Calculated properties

| Formula | Functional | Remark | Calculated insulator band gap [eV] |
|---|---|---|---|
| interface between a-Si₀.₇Zn₀.₃O₁.₇ and 1L WS₂ | dielectric-dependent PBE0 | a learned potential made the glass; this method failed its lab check | 7.600 |
| interface between a-Tm₂O₃ and GaN | dielectric-dependent PBE0 | a learned potential made the glass; 4f levels left out | 5.659 |
| amorphous Ba0.9La0.1O1.05 on GaN | dielectric-dependent PBE0 | a learned potential made the glass | 3.866 |
| interface between a-Mg₀.₆Sc₀.₄O₁.₂ and GaN | dielectric-dependent PBE0 | a learned potential made the glass | 5.869 |
| amorphous TiO2 on GaP | dielectric-dependent PBE0 | a learned potential made the glass; this method failed its lab check | 4.660 |
| interface between a-Ta₀.₈Y₀.₂O₂.₃ and Si | dielectric-dependent PBE0 | a learned potential made the glass; this method failed its lab check | 5.570 |
| interface between a-Al₀.₉Ga₀.₁O₁.₅ and GaN | dielectric-dependent PBE0 | a learned potential made the glass | 6.796 |
| interface between a-Dy₂Sr₂O₅ and GaN | dielectric-dependent PBE0 | a learned potential made the glass; 4f levels left out | 4.893 |
| interface between a-Zr₀.₉Al₀.₁O₁.₉₅ and GaN | dielectric-dependent PBE0 | a learned potential made the glass | 5.645 |
| interface between a-Y₀.₈Al₀.₂O₁.₅ and Si | dielectric-dependent PBE0 | a learned potential made the glass; this method failed its lab check | 6.096 |